Within HSE06 on r2SCAN geometries, diamond:Ga (Fd-3m host, 0.781% Ga occupancy of the C sites, 1.4×10²¹ dopants per cm³) (periodic array of neutral dopants, at the undoped r2SCAN lattice, no spin-orbit coupling) (remark: not checked against measurements; its carriers are neither clearly free nor bound; the valence band edge is ill-defined) is found to have a computed mean energy of the majority-spin impurity band in the gap (above the valence band edge) of 0.13 eV, a computed bottom of the majority-spin impurity band in the gap (above the valence band edge) of -0.05 eV, a computed top of the majority-spin impurity band in the gap (above the valence band edge) of 0.42 eV, a filling of the majority-spin impurity band in the gap of 100 %, a share on Ga of the majority-spin impurity band in the gap of 18 % and a share on Ga's neighbors of the majority-spin impurity band in the gap of 26 %.